Computed values

| Compound | Space group | Method | Remark | Energy of mixing from BaLaZn4 and BaLaIn4 in the P6/mmm structure [meV/atom] |
|---|---|---|---|---|
| BaLaZn2In2 | P-3m1 | DFT-PBEsol | doubtful: the cell and its end members may not have kept one structure | -55.06 |